DFT (PBE) gives As4CdInSeTl3 (R3m, #160) a formation energy referenced to the R3m phases of CdIn4As4Se and CdTl4As4Se of 4.202 meV atom⁻¹.